r2SCAN-L predicts that Zr5Tl (P-62m) (remark: doubtful: it includes the strain energy of another functional's geometry) has an energy relative to the Cmmm structure of 38.72 meV/atom.
optB88-vdW predicts that NbSi (P63/mmc) (remark: doubtful: it includes the strain energy of another functional's geometry) has an energy relative to the Cmmm structure of -0.75 meV/atom.
optB86b-vdW+U gives hexagonal U3O8 (starting from the Amm2 structure) (remark: doubtful: it includes the strain energy of another functional's geometry) an energy relative to the Cmmm structure of 66.28 meV/atom.
HISS predicts that SrLaVO4 (Fmm2, no. 42) (remark: doubtful: it includes the strain energy of another functional's geometry) has an energy relative to the Cmmm structure of -0.62 meV/atom.